DFT results

Within DFT-r2SCAN, the BiInO4(11-2) surface [P21/c] is found to have an E_surf of 1.11 J/m2. In the lab, Mn3Pt (Pm-3m) shows a bulk modulus of 111 GPa. Mn3Pt [P-4m2] was studied in DFT-r2SCAN, where its K_0 equals 122 GPa.